* Fe3Ga2 (10-11) surface (R-3m), 13.5 Å film: BLYP magnetic moment 1.31 μB/atom
* Ta3S2 (I4/mmm), neutral O interstitial (O_i), 25-atom cell, from the pure elements: r2SCAN meta-GGA (remark: doubtful: it includes the strain energy of another functional's geometry) formation energy -1.45 eV